Computed values

NiCuSn2 in P21/m / DFT (r2SCAN) / per-atom electron population of the occupied Ni(3d) states 9.0 / band center ε_3d − E_F of occupied Ni states -1.88 eV / per-atom electron population of the occupied Cu(3d) states 9.7 / band center ε_3d − E_F of occupied Cu states -3.47 eV / per-atom electron population of the occupied Sn(5s) states 1.6 / band center ε_5s − E_F of occupied Sn states -7.27 eV
orthorhombic WPd2Pt3 intermetallic in Cmmm / DFT (r2SCAN) / total DOS at the Fermi energy calculated with SOC 0.62 per eV per atom